First-principles data

Cd on Ga's site next to a vacancy of N in wurtzite GaN (space group P63mc) (in its lowest form at each charge) was studied in HSE06 (remark: not checked against measurements), where its (+2/0) charge transition level above the VBM equals 0.64 eV, its pressure coefficient of ε(+2/0) − E_V equals -38 meV/GPa and its pressure derivative of the (+2/0) level depth below the conduction-band minimum equals 77 meV/GPa.

Within r²SCAN+rVV10, the band of the umbrella of CH3 bonded to O (one mode per cell) at the reacting site before the step OMe* → O* + CH3* (earlier: OMe is adsorbed alone) on bare Ru(0001) (1.0 nm² cell) (remark: not checked against measurements) is found to have an absolute IR intensity A per cell (E-field perpendicular to the surface) of 0.6 km/mol.

hydrogen interstitial defect in amorphous In-W-Zn oxide of metal composition In:W:Zn = 3:1:2 (155-atom sample no. 3) was studied in HISS + transition-state theory with r²SCAN prefactors (remark: a learned potential made the glass; the activation energy is too high, to judge by measurements on In-Ga-Zn oxides), where its effective activation energy of defect diffusion, charge state +1, 100 to 400 °C equals 1.31 eV and its log₁₀(D₀ / cm² s⁻¹) for charge state +1, 100–400 °C equals -1.1.

An O atom (bonded to 3 Ga; 2.74 Å from the defect) at an O vacancy holding one H (charge +1; as H on metal; the missing O was bonded to 3 Ga; nearest metals Ga at 1.9 Å, Ga at 1.9 Å, Ga at 2.2 Å, Ga at 3.2 Å and Ga at 3.4 Å) in Ga2O3 in the amorphous phase was studied in LAK on r²SCAN geometries (remark: such values missed their lab check; a learned potential made the glass), where its ¹⁷O NMR quadrupolar coupling parameter C_Q equals 4.84 MHz.

layered hexagonal AlN co-doped with 4.17 cat% Be and 4.17 cat% Ge, held flat (stress-free, one quasi-random Al44Be2Ge2N48 cell) was studied in LDA (remark: the same calculation in HSE06 missed its lab check), where its calculated band gap E_g (counting any defect levels) equals 2.86 eV.

Within LAK on r²SCAN geometries, an O atom (bonded to 1 In and 2 Ga at 1.82 to 2.25 Å) in In-Ga-Zn oxide (amorphous, 3:1:1 metal atomic ratio) (defect-free, quenched sample 7) (remark: such values missed their lab check; a learned potential made the glass) is found to have a ¹⁷O NMR quadrupolar coupling parameter C_Q of 3.63 MHz.

Within harmonic transition-state theory on RPBE//rev-vdW-DF2, the reaction Al(C2H5)Cl2* → AlCl2* + C2H5* on Al-terminated NiAl(100) is found to have a log10 of the forward rate constant in s⁻¹ at 200 °C of 4.7, a log10 of the forward rate constant in s⁻¹ at 300 °C of 6.0, a log10 of the forward rate constant in s⁻¹ at 400 °C of 6.9, a log10 of the reverse rate constant in s⁻¹ at 300 °C, per site at unit coverages of 5.7 and a log10 of the fraction of gas-phase collisions with the surface that lead to reaction at 300 °C of 0.0.

Within PBEsol ΔSCF on HSE06 geometries, an N atom (bonded to 3 Al at 1.81 to 1.82 Å; 0.0 Å from the defect's centre; 1.3 Å into the Al0.25Ga0.75N from the interface at the N face (000-1) of Al0.25Ga0.75N) at an N dangling bond (backed by three Al) (charge -1; 1.3 Å into the Al0.25Ga0.75N from the interface at the N face (000-1) of Al0.25Ga0.75N) in a stack of Al2O3 on Al0.25Ga0.75N(0001) (remark: atoms' shifts narrowly missed their lab check; one small model of the interface; the glass has partly ordered) is found to have a change in the same atom's N 1s binding energy on introducing the defect of -2.65 eV, a N 1s ΔBE, initial-state part (with defect minus without, same atom) of -2.11 eV and a final-state contribution to the N 1s core-level shift relative to the same atom without the defect of -0.54 eV.

Within DD-r²SCAN, an Al-for-Si substitution in tetragonal zirconium orthosilicate (space group I41/amd, #141) (net spin 1 μB at charge 0 and 0 μB at charge -1) (remark: the same atoms are lower as another defect; the carrier changes its orbital on the way; from an extrapolated curve; such barriers missed their lab check, and real ones can be far lower) is found to have a classical activation energy for hole capture at charge -1, from the CC diagram of 0.00 eV.

Vacancy-assisted Nb migration in cubic trinickel silicide (space group Pm-3m, #221) (on Ni's site, paired with a vacancy of Ni) was studied in PBEsol on r²SCAN geometries (remark: not checked against measurements; an upper bound; activation energies built on it missed their lab check), where its migration barrier in all three dimensions equals 1.09 eV and its highest saddle-point energy for solute jumps, relative to the most stable solute–vacancy pair equals 0.30 eV.

Within rev-vdW-DF2, the reaction Ru(acac)* → Ru* + acac* on Al/Ru-terminated RuAl(110) (acac: acetylacetonate) (remark: this method puts whole depositions too far uphill) is found to have a reaction energy with each species adsorbed separately of -0.04 eV.

Within binary-encounter-Bethe (BEB) theory on G0W0 levels//ωB97X-D3(BJ), gaseous ZrCp2Me (name: bis(cyclopentadienyl)(methyl)zirconium) (remark: not checked against measurements) is found to have a total electron impact ionisation cross-section at 50 eV of 32.7 Å², a total electron impact ionisation cross-section at 70 eV of 33.9 Å², a total electron impact ionisation cross-section at 100 eV of 32.5 Å², a total electron impact ionisation cross-section at 200 eV of 25.2 Å², a total electron impact ionisation cross-section at 500 eV of 14.6 Å² and a total electron impact ionisation cross-section at 1000 eV of 8.79 Å².

Within ωB97X-D3(BJ), the gas-phase ligand exchange CrO2Cl2 + (CH3)2NNH2 → CrO2(CH3N(CH3)NH)Cl + HCl is found to have a ΔS of reaction at 1 bar and 298 K of -35.8 J/(mol K) and a ΔZPE of reaction of -8.7 kJ mol⁻¹.

One Ar atom in Hf2Si2O5N2 glass (at one cell's bottleneck, in a ring of 3 Hf, 1 Si, 3 N and 1 O atoms, centred 2.22 Å from the nearest atom of the undisturbed glass, closest contact Ar to N 2.50 Å) was studied in r²SCAN on r²SCAN+rVV10 geometries (remark: not checked against measurements; a learned potential made the glass), where its activation energy for permeation, from the gas phase to the top of the easiest path through the glass equals 3.70 eV and its diffusion barrier (highest point on the lowest-barrier path through the glass, relative to the lowest-energy site) equals 3.24 eV.

Within r2SCAN, a Ga atom (bonded to 5 O; 3.94 Å from the defect) at an O vacancy (charge 0; the missing O was bonded to 1 In, 1 Ga and 2 Zn; nearest metals Zn at 1.7 Å, In at 1.7 Å, Zn at 1.8 Å, Ga at 2.4 Å and Ga at 3.6 Å) in In-Ga-Zn oxide (amorphous, 1:4:1 metal atomic ratio) (remark: not checked against measurements; a learned potential made the glass; with the core hole its sign may differ) is found to have an initial-state gallium 1s core-electron binding energy minus its mean value in the film without defects of 0.10 eV and a ΔE_B(Ga 1s, initial state) with respect to the same site in the defect-free cell of -0.03 eV.

The O-S pair (both atoms off-center substitutionals on Ir sites) in cubic iridium (space group Fm-3m, #225) (108-site supercell) was studied in r2SCAN (remark: the two sharing one site, which wasn't tried, may be lower), where its O–S interatomic distance (most energetically favourable geometry identified) equals 2.82 Å.

A B-for-Si substitution adjacent to a Cl-for-C substitution in 4H-silicon carbide (space group P63mc, #186) (4H polytype, charge -1, spin 1/2, on the hexagonal site of C and the quasi-cubic site of Si, about C1 symmetry, nucleus: C with 4 Si at 1.83 to 1.89 Å, 1.83 Å from the atom with the most spin) was studied in DD-PBE0 on HSE06 geometries, where its isotropic ¹³C hyperfine coupling constant equals 33.1 MHz, its dipolar part of the ¹³C hyperfine interaction, (A∥ − A_iso)/2 equals 1.92 MHz and its site spin magnetisation (Voronoi-cell integration) equals 0.032 electrons.

A surface Hf atom (bonded to 3 O and 3 F, and to Cl of the adsorbate; 2.1 Å below the adsorbate-free surface's top heavy atom) beside intact adsorbed TiCl4 on fluorinated monoclinic HfO2(-111), with 18.3 F per nm² (coverage 0.76 per nm²) was studied in r²SCAN ΔSCF on r²SCAN+rVV10 geometries (remark: its lab check passed, but had no case like this; the surface is metastable, as it has a lower form; partly dissociated, with a bond stretched by over 18%; a bond of the surface opens; less sure for a transition metal in a compound), where its ΔE_B(Hf 4f7/2) relative to the substrate line equals 0.79 eV, its initial-state component of the Hf 4f7/2 binding energy shift with respect to the substrate line equals 0.70 eV and its core-hole screening contribution to the Hf 4f7/2 BE shift relative to the substrate signal equals 0.09 eV.

Within r²SCAN+rVV10, dicobalt hexacarbonyl tert-butylacetylene adsorbed on Ge(100)-(2×1), with one OH and one H on each dimer, and every OH on the same side of the row (coverage 0.78 per nm², intact) is found to have an E_def,surf of 0.05 eV, an adsorbate strain energy (distortion/interaction analysis) of 0.02 eV, an interaction energy between the distorted adsorbate and distorted surface of -0.88 eV and an E_ads,nl (nonlocal dispersion part of the adsorption energy) of -0.58 eV.

The band of the O-H stretch of weakly hydrogen-bonded OH bonded to Si (the lower in wavenumber of 2 such; one mode per cell) at the reacting site before the step O-H* + HfCp(NMe2)3 → O-Hf(NMe2)3* + CpH on α-cristobalite SiO2(101) with 4.9 single silanols per nm² (1.6 nm² cell) was studied in r²SCAN+rVV10 (remark: such values missed their lab check in r2SCAN+rVV10; rough for a hydrogen-bonded group), where its fundamental frequency in the Morse oscillator model equals 3500 cm-1.

Within r2SCAN, Sb_Si at the (103)[010] symmetric tilt grain boundary in C11b MoSi2 (one solute atom per 0.99 nm²) (remark: not checked against measurements) is found to have a Rice-Wang change in work of separation per solute atom, solute at its most stable site on either fracture surface (negative if embrittling) of -2.40 eV, a solute-induced change in work of separation, with the solute at its most stable site on either fracture surface of -0.39 J/m^2 and a fracture-surface segregation energy, lowest over the sites of both surfaces, relative to substitutional solute in bulk MoSi2 (negative = attractive) of -2.45 eV.

the third transition state in the aqueous cleavage of the Ti-O bond of Ti(OH)3-OTi(OH)3 (a cluster model of TiO2) by H3PO4 (no further explicit waters, etchant at 1 mol/L, a path on which the metal first binds the new group; at this point: Ti-O breaks) was studied in B3LYP-D4/C-PCM, where its r(Ti–O_leaving) equals 2.927 Å and its magnitude of the imaginary vibrational frequency equals 94 cm-1.

Within RPBE//rev-vdW-DF2, the reaction ScBr3* + SiH3* → ScBr2* + SiH3Br* on Sc/Si-terminated ScSi(010) (axes c < a < b) (remark: no saddle, and the path may rise further) is found to have a peak energy of the proposed reaction pathway with respect to the separately adsorbed reactants of 2.14 eV.

H_W in WSi2(112) (tetragonal, Si-terminated, site depth 3.1 Å) (H sits at the side of the vacancy, whose formation is included) was studied in rev-vdW-DF2 (remark: this method missed its lab check on pure metals), where its ΔE_sub for H replacing W, gas-phase ½ H2 and solid W references equals 2.77 eV and its segregation energy E_seg with respect to the same type of site at a depth of 5.1 Å (negative if this site is favoured) equals -0.50 eV.

Within rev-vdW-DF2, the reaction TiF4* + SiCl3* → TiF3* + SiCl3F* on Si/Ti-terminated C54-TiSi2(131) (axes a < b < c) (remark: this method puts whole depositions too far uphill) is found to have a reaction energy with each species adsorbed separately of 1.22 eV.

A Sc-for-Al substitution adjacent to a N self-interstitial in wurtzite aluminum nitride (charge -3, Cs symmetry, local vibrational mode: the 2nd highest of 3, mostly of atoms other than the defect's N) was studied in r2SCAN, where its fraction of the mode's kinetic energy on one N atom 2.32 Å from the defect N atom equals 0.72, its fraction of the mode's kinetic energy on a nearby Al atom equals 0.13, its proportion of the vibrational mode's kinetic energy localised on the nitrogen of the defect equals 0.08 and its fraction of the mode's kinetic energy on one N atom 2.33 Å from the defect N atom equals 0.04.

The band of the symmetric stretch of H bonded to Mo and Si (mixed with the antisymmetric stretch of H bonded to Mo and Si; 2 modes per cell) at the reacting site before the step SiH3* → SiH2* + H* (earlier: SiH4 dissociates at its bond to H) on uncovered (110) face of molybdenum (1.1 nm² cell) was studied in r²SCAN+rVV10, where its contribution of the assigned motion to the band equals 67 %.

Within ωB97X-D3(BJ), the product complex for the gas-phase ligand-exchange reaction Ta(CH3)2F3 + Al(CH3)3 → Ta(CH3)3F2 + Al(CH3)2F (singlet) is found to have an aluminum–fluorine distance for the bond that the reaction forms of 1.77 Å and a Mayer bond order of the new Al–F bond made by the reaction of 0.68.

Within r²SCAN+rVV10 on rescaled PBEsol geometries, adsorbed F* on the (111) facet of cubic aluminum (space group Fm-3m, #225) (unreconstructed, with the B step (close-packed, with a triangular microfacet), on the vicinal (332) surface with terraces 13.1 Å wide, one F per 8.5 Å of step, with F in the terrace's middle, bonded to 2 Al of the terrace) (remark: not checked against measurements) is found to have a ΔE vs. lowest-energy terrace site of 0.10 eV.

Interstitial He in Ta2N (space group P-31m) (under 1 bar of He, if no compound forms) was studied in r2SCAN (remark: not checked against measurements), where its log₁₀ solubility of He (He/host atomic ratio) at 100 °C equals -71.1, its log₁₀ solubility of He (He/host atomic ratio) at 400 °C equals -42.2 and its log₁₀ solubility of He (He/host atomic ratio) at 800 °C equals -28.8.

Within PBEsol on rescaled r²SCAN geometries, a free-standing (101) slab, 1.12 nm thick, of tetragonal dimolybdenum nitride (space group I41/amd, #141) (18 atomic layers, both faces Mo-terminated and cut 0.94 Å above the next Mo/N layer, 300 K, current along [1-1-1]) (remark: not checked against measurements) is found to have a Sharvin conductance per unit width with E_F shifted by -0.2 eV of 5.32 G₀/nm, a Sharvin conductance per unit width with E_F shifted by -0.1 eV of 5.00 G₀/nm, a Sharvin conductance per unit width with E_F shifted by +0.1 eV of 6.41 G₀/nm and a Sharvin conductance per unit width with E_F shifted by +0.2 eV of 7.56 G₀/nm.

An O atom (bonded to 1 In and 2 Ga; 2.93 Å from the defect) at interstitial H (charge -1; as H on metal; nearest metals In at 1.7 Å, Ga at 2.3 Å, Ga at 2.7 Å, Ga at 2.9 Å and Ga at 3.0 Å) in indium gallium oxide (amorphous, 1 In per 5 Ga) was studied in LAK on r²SCAN geometries (remark: such values missed their lab check; a learned potential made the glass; usually not the lowest form at this charge; includes a lasting rearrangement of the glass), where its ¹⁷O NMR quadrupolar coupling parameter C_Q equals 3.57 MHz.